First-principles data

Ba2HfZrO6 (space group P4/mmm, no. 123) / DFT-PBEsol / lattice parameter a 4.164 Å / unit-cell parameter c 8.330 Å / density 7.363 g cm⁻³ / mean nearest-neighbour distance 2.249 Å / minimum first-shell coordination distance d_min of Hf 2.068 Å / largest Hf–ligand distance in the first coordination shell 2.082 Å